Measurements on CuCl (F-43m) find a longitudinal speed of sound of 3.512 km/s (zincblende, Hill average from single-crystal stiffnesses, ultrasonic pulse), a transverse speed of sound of 1.456 km/s (zincblende, Hill average from single-crystal stiffnesses, ultrasonic pulse) and a Debye temperature of 240 K (sphalerite, 300 K). With GFN1-xTB (tight binding), we obtain for zinc-blende CuCl (F-43m) a longitudinal wave velocity of the polycrystalline aggregate of 4.411 km s⁻¹, a polycrystalline transverse sound velocity of 1.792 km s⁻¹ and a Debye characteristic temperature from elastic data of 219.3 K.

With DFT (LDA), we obtain for a neutral O interstitial defect in fcc La (Fm-3m) (vs. pure elements, 36 atoms/cell) (remark: doubtful: it includes the strain energy of another functional's geometry) a defect formation energy of -5.85 eV.